Simulation summary

Calculations on the band of the symmetric stretch of H bonded to B and Si (mixed with the antisymmetric stretch of H bonded to B and Si; one mode per cell) at the reacting site after the step B2H6(g) → BH3* + BH3(g) (at the two atoms of one dimer (bare Si and bare Ge)) on otherwise H-terminated Si(001)-2×1 (simulation cell of 2.4 nm²) with rev-vdW-DF2 (remark: not checked against measurements; the product may have lower forms) yield an infrared intensity (per cell, field normal to the surface) of 9.2 km/mol. With PBEsol, we obtain for the band of the bend of OH bonded to Si (mixed with the Si-O stretch of OH bonded to Si; the lower in wavenumber of 2 such; 3 modes per cell) at the reacting site before the step O-H* + SiH3(NiPr2) → O-SiH3* + HNiPr2 on low-cristobalite SiO2(101) (single-silanol coverage: 4.9 nm⁻²) (simulation cell of 1.6 nm²) (remark: not checked against measurements; rough, from few k-points) an infrared intensity (per cell, summed over both in-plane directions) of 250 km/mol. With r2SCAN+rVV10, we obtain for the band of the C-H stretch of CH3 bonded to N (the 2nd highest in wavenumber of 3 such; one mode per cell) at the reacting site after the step Hf(NEtMe)4 → Hf(NEtMe)3* + NEtMe* on pristine β-Si3N4(0001) (simulation cell of 1.5 nm²) (remark: not checked against measurements; the product may have lower forms) an infrared intensity (per cell, field normal to the surface) of 6.2 km/mol. With rev-vdW-DF2, we obtain for the band of the antisymmetric deformation of CH3 bonded to Si (6 modes per cell) at the reacting site after the step O-H* + SiMe3(NMe2) → O-SiMe3* + HNMe2 on amorphous Al2O3 with 7.2 OH per nm² (1.1 nm² cell) (remark: not checked against measurements; one small patch, and a learned potential made the glass; the product may have lower forms) an infrared intensity (per cell, field normal to the surface) of 2.1 km/mol. With PBEsol, we obtain for the band of the rock of GeH2 bonded to two Ge (one mode per cell) at the reacting site before the step H* + H* → H2(g) (with both atoms from the first of two neighbouring top atoms that aren't dimerised (GeH-H and GeH-H); each site atom also has an outer H) on H-covered Ge(001)-2×1 (2.6 nm² cell) (remark: not checked against measurements) an infrared intensity (per cell, field normal to the surface) of 0.0 km/mol.